Calculated properties

Fe₈CoRhPt₂ in C2/m, No. 12
functional: mBEEF
remark: doubtful: it includes the strain energy of another functional's geometry
ΔE_mix vs. Cmmm Fe₄RhPt and Cmmm Fe₄CoPt: -1.055 meV atom⁻¹